DFT results

According to r2SCAN meta-GGA, Ta2RuAu [I4/mmm, tetragonal] has a mean atomic volume of 16.3 Å³ per atom.